DFT results

r2SCAN0 gives Tl3VSe2S2 (Fmm2) (remark: doubtful: it includes the strain energy of another functional's geometry) an energy relative to the composition-weighted average of Tl$_{3}$VSe$_{4}$ and Tl$_{3}$VS$_{4}$ in their I$\bar{4}$3m forms of -2.064 meV/atom.